Simulation summary

At the PBEsol level, AlCCr2 (No. 166) shows a DOS within ~0.4 eV of EF of 0.866 states/eV per atom and a largest local spin magnetic moment μ_spin of 0.551 Bohr magnetons.
At the HSE06 level, Bi2FeHfO6 (No. 14) shows a minimum distance between any two atoms of 2.072 Å.
According to LDA, the point defect Bi_Se (site 1 of 4) in S6Se4Sn3Ti2 (No. 156) (1 in 12) (remark: doubtful: it includes the strain energy of another functional's geometry) has a ΔE_sub of 1.12 eV.
At the r2SCAN level, the (010) facet of LiO3 (No. 44) (9.9 Å film) (remark: doubtful) shows a work function φ of 6.52 eV.
At the HSE06 level, the point defect Cu_Ir in Cu3Au-type Ir3Ti (1 in 24) shows a ΔE_sub of 1.06 eV.
According to r2SCAN, ordered NaInAs0.25P0.75 (No. 1) has an incompressibility of 34 GPa.
According to LDA, the neutral point defect V_S in CaO4S (No. 88) (24-atom cell) has a total spin moment per cell of 2 Bohr magnetons and a largest local spin magnetic moment μ_spin of 0.464 Bohr magnetons.
At the DD-r2SCANH level, the neutral point defect V_Ba (14-fold site) in Ba2BiCa2OP (No. 107) (35-atom cell) shows a calculated maximum bandgap in the neighbourhood of the Fermi energy of 0.903 eV and a largest local spin magnetic moment μ_spin of 0.173 Bohr magnetons.
At the PBEsol level, BaGeIr (No. 129) shows a lowest zone-center optical phonon frequency (negative if imaginary) of 68.74 1/cm.
According to optB88-vdW, a film, in (110) orientation, of AlNbRh2 (about 8 Å thick, with Cd for the outermost Al) (remark: doubtful) has a DOS within ~0.2 eV of EF of 0.709 states/eV per atom.
At the LDA level, the (110) facet of GeLiLuNi (No. 216) (8.7 Å film) shows a work function φ of 2.75 eV.
According to SCAN, BrIMg2Se (No. 12) (remark: doubtful: it includes the strain energy of another functional's geometry) has a mixing energy relative to Mg2SeI2 and Mg2SeBr2 in the P-3m1 structure of -0.940 meV per atom.